Computed values

SrNiSi3 (I4mm); r²SCAN; phonon-limited resistivity at 300 K 20.0 μΩ cm
BiAuSeS (R3m, rhombohedral); HSE06 with spin–orbit coupling; undoped Seebeck coefficient with scattering by density of states (600 K) -573 μV/K; undoped Seebeck coefficient with scattering by density of states (900 K) -376 μV/K
SrO3 (Aea2); r²SCAN; nearest neighbours (O–O) 1.45 Å; nearest neighbours (Sr–O) 2.51 Å
NiP<sub>2</sub>O<sub>6</sub> (C2/c, monoclinic), evaluated at temperature T = 600 K; r2SCAN+U; lattice thermal conductivity within one 100 nm grain (a) 1.4 W/(m K); lattice thermal conductivity within one 100 nm grain (b) 1.6 W/(m K); lattice thermal conductivity within one 100 nm grain (c) 1.4 W/(m K)
V<sub>2</sub>GaC (P6<sub>3</sub>/mmc, hexagonal); r²SCAN; mean phonon frequency (V) 286 cm-1; mean phonon frequency (Ga) 156 cm-1; mean phonon frequency (C) 645 cm-1
Zn<sub>3</sub>WN<sub>4</sub> (Pmn2<sub>1</sub>, orthorhombic), evaluated at temperature T = 600 K; r²SCAN; lattice thermal conductivity 16 W/(m K); isotopically pure lattice thermal conductivity 17 W/(m K); lattice thermal conductivity in 100 nm grains 8.7 W/(m K); lattice thermal diffusivity 5.2 mm²/s; isochoric heat capacity 3.12 MJ/(m³ K); heat capacity weighted anharmonic linewidth percent of frequency 1.5
1T-HfS2 (P-3m1), S 2p core level, reference: 2H-TaS2, in space group 194; r²SCAN; binding energy from the valence band top 160.61 eV; binding energy shift -0.20 eV; initial state part of the shift -0.82 eV; screening part of the shift 0.62 eV
Cs<sub>2</sub>KVF<sub>6</sub> (R-3m, rhombohedral); r2SCAN+U (remark: without LO-TO splitting); highest zone-center phonon frequency 522 cm-1